formula & symmetry & method & formation energy [eV per atom] \\
\hline
Li4Ba3SrAs4 & P-3m1, no. 164 & r²SCAN & -1.19 \\
Sc5Ti2B8C2H2 & R-3m, no. 166 & r²SCAN & -0.88 \\